Calculated properties

HSE06 hybrid DFT gives an intermetallic NiCu3(11-20) slab (#187) (5.0 Å film) a theoretical band gap of 0.00 eV. In the lab, bulk Cu0.75Ni0.25 (alloy, Fm-3m) shows a band gap of 0 eV (metallic, no gap).

optB88-vdW gives the neutral point defect Rh_Ge (site 1 of 2) in barium calcium rhodium germanide (BaCaRh2Ge2) (#99) (24-atom cell) a density of states within about 0.4 eV of the Fermi level of 0.561 states/eV per atom.